First-principles data

formula  space group  method  Hill shear modulus [GPa]  VRH Young's modulus [GPa]  single-crystal elastic constant C11 [GPa]  single-crystal elastic constant C12 [GPa]  single-crystal elastic constant C13 [GPa]  single-crystal elastic constant C33 [GPa]
Ti2ZrS6  #164  PBE+D3(BJ)  31.67  75.89  138.7  25.60  9.89  53.31